Calculated properties

crystal & case & method & shortest nonbonded distance from adsorbate O to surface Cu [Å] & largest change in C-O bond length on adsorption [Å] \\
\hline
CO2 on the bare copper (100) surface & molecular adsorbate, areal density 0.99 nm⁻² & r2SCAN+rVV10 & 3.03 & 0.002 \\